DFT results

Within r2SCAN meta-GGA, rock salt titanium carbide (space group Fm-3m) (+1.5% uniaxial deformation along [110], cell otherwise fixed) is found to have a lowest zone-centre optic mode frequency (negative when imaginary) of 484.1 cm-1.